First-principles data

| Compound | Symmetry | System | Method | Defect formation energy [eV] |
|---|---|---|---|---|
| Sr$_2$Fe$_2$Ge$_2$N | C2/m, monoclinic | neutral point defect $\mathrm{V_{N}}$, N-rich | DFT (r2SCAN) | 2.50 |